DFT results

Task: estimate the r2SCAN+rVV10 result for La6P2NSe3 (C2/m).
Answer: width of hyperbolic range 0.00 eV and mean interband ε2 from 800 to 2500 nm 5.9

Q: What does r²SCAN give for Eu3Ni13B2 (P6/mmm)?
A: The field gradient Vzz (B) is -0.53 ×10²¹ V/m², the field gradient's asymmetry (B) is 0.00, the quadrupole coupling size (B) is 0.515 MHz and the highest NQR line (B) is 0.258 MHz.

Task: estimate the r²SCAN result for Ce2CmO6 (P-3m1).
Answer: nearest neighbours (Cm–O) 2.34 Å and nearest neighbours (Ce–O) 2.35 Å

Task: estimate the r²SCAN result for ScIrAs (P-62m).
Answer: interband ε2 (3 eV) 17 and interband ε2 (5 eV) 11

Task: estimate the r²SCAN result for MgCu5Au6 (Immm).
Answer: absorption of a small sphere in water (400 to 700 nm) 28 μm²/μm³ and absorption of a small sphere in water (700 to 1350 nm) 1.2 μm²/μm³

Q: What does r²SCAN give for ilmenite-type LiNbO3 (R-3)?
A: The mean Bader basin volume (Li) is 3.3 Å³, the mean Bader basin volume (Nb) is 9.2 Å³ and the mean Bader basin volume (O) is 14.4 Å³.

Task: estimate the r²SCAN result for Sc4As2SeS (P2/m).
Answer: volume 19.8 Å³/atom

Task: estimate the r²SCAN result for Sc5Au4Zn (P4/mmm).
Answer: interband ε2 (3 eV) 8.1 and interband ε2 (5 eV) 7.6

Task: estimate the r²SCAN result for SrCaMg2Sn2 (P3m1).
Answer: energy of formation -0.61 eV/atom

Task: estimate the r²SCAN result for La6MoO12 (R-3).
Answer: elastic constant (C15) -1.3 GPa

Task: estimate the r2SCAN+rVV10 result for NiCrTe4 (P2/m).
Answer: states at the Fermi level 0.34 per eV per atom

Q: What does r²SCAN give for Li2NdErSe4 (P2/m) (remark: 4f levels left out)?
A: The energy above hull is 7 meV/atom and the density is 5.59 g/cm³.

Task: estimate the r²SCAN result for Fr3AmF8 (I4/mmm).
Answer: sizes of spin moments (with spin-orbit coupling, Am) 3.61 μB and net spin moment (with spin-orbit coupling) 3.83 μB per formula unit

Q: What does r²SCAN give for NiPd5Al2 (Pbam)?
A: The field gradient Vzz (Ni) is 4.06 ×10²¹ V/m², the field gradient's asymmetry (Ni) is 0.07, the quadrupole coupling size (Ni) is 15.9 MHz, the highest NQR line (Ni) is 7.96 MHz, the field gradient Vzz (Al) is 0.66 ×10²¹ V/m² and the field gradient's asymmetry (Al) is 0.16.

Q: What does r2SCAN+U give for Ba2Cu2VF12 (P-1)?
A: The electrons per atom (filled shells, F 2p) is 5.7 and the band centre from the valence band top (filled shells, F 2p) is -3.48 eV.

Q: What does r²SCAN give for RbScHBP2O9 (P-1)?
A: The nearest neighbours (H–O) is 0.97 Å, the nearest neighbours (B–O) is 1.45 Å, the nearest neighbours (P–O) is 1.51 Å, the nearest neighbours (Sc–O) is 2.06 Å and the nearest neighbours (Rb–O) is 2.89 Å.

Q: What does r²SCAN give for Ba5Zn4Ga (P4/mmm)?
A: The electrons per atom (filled shells, Ba 5p) is 6.0, the band centre from the Fermi level (filled shells, Ba 5p) is -14.05 eV, the electrons per atom (filled shells, Zn 3d) is 10, the band centre from the Fermi level (filled shells, Zn 3d) is -7.24 eV, the electrons per atom (filled shells, Ga 4s) is 1.7 and the band centre from the Fermi level (filled shells, Ga 4s) is -5.52 eV.

Task: estimate the r2SCAN+rVV10 result for CsPuBr5 (P-1).
Answer: mean Bader basin volume (Cs) 39.0 Å³, mean Bader basin volume (Pu) 19.2 Å³ and mean Bader basin volume (Br) 38.7 Å³

Task: estimate the r2SCAN+rVV10 shifted to the HSE06 gap result for Na3TbY2Te6 (C2/m) (remark: 4f levels left out).
Answer: calculated onset above band gap 1.06 eV, onset of direct absorption at 10 per μm 2.97 eV, direct absorption at 589 nm 0.00 per μm and efficiency of an ideal solar cell 0.5 μm thick by direct absorption 3.6 %

Q: What does r²SCAN give for ScTiCo (P-62m)?
A: The field gradient Vzz (Sc) is 1.75 ×10²¹ V/m², the field gradient's asymmetry (Sc) is 0.55, the quadrupole coupling size (Sc) is 9.31 MHz, the highest NQR line (Sc) is 1.93 MHz, the field gradient Vzz (Ti) is 1.23 ×10²¹ V/m² and the field gradient's asymmetry (Ti) is 0.61.

Task: estimate the r2SCAN+rVV10 result for Ba3ZrAs3 (Cmce).
Answer: mean Bader charge (Ba) 1.30 e, mean Bader charge (Zr) 1.40 e and mean Bader charge (As) -1.76 e

Task: estimate the r2SCAN+rVV10 result for PaSnI6 (C2/m).
Answer: mean Bader charge (Pa) 2.08 e, mean Bader charge (Sn) 1.02 e and mean Bader charge (I) -0.52 e

Task: estimate the HSE result for LiFeWO4Cl (P2_1/m).
Answer: calculated least direct gap 3.44 eV and calculated band gap with spin-orbit coupling 3.42 eV

Q: What does r²SCAN give for Y2PtAu (Amm2)?
A: The states at the Fermi level is 0.57 per eV per atom.